compound	symmetry	theory	result
Ag2 Ca1 Ge2	I4/mmm	DFT-r2SCAN	plasma energy 5.4 eV; root mean square Fermi speed 0.92 ×10⁶ m/s; states of both spins at Fermi level 0.27 per eV per atom; electron phonon coupling lambda 0.30; transport electron phonon coupling 0.29; phonon energy below which half of the transport coupling lies 16 meV
Ge2 Hf3	P4/mbm	PBEsol + SOC	plasma energy 3.4 eV; root mean square Fermi speed 0.34 ×10⁶ m/s; states of both spins at Fermi level 0.71 per eV per atom; electron phonon coupling lambda 0.39; transport electron phonon coupling 0.43; phonon energy below which half of the transport coupling lies 13 meV
As2 Sc3 Se1	Immm	DFT-r2SCAN	plasma energy (a) 4.1 eV; plasma energy (b) 4.3 eV; plasma energy (c) 4.0 eV
B2 Ta1 Ti1	Amm2	PBEsol + SOC	plasma energy (a) 6.5 eV; plasma energy (b) 3.8 eV; plasma energy (c) 3.6 eV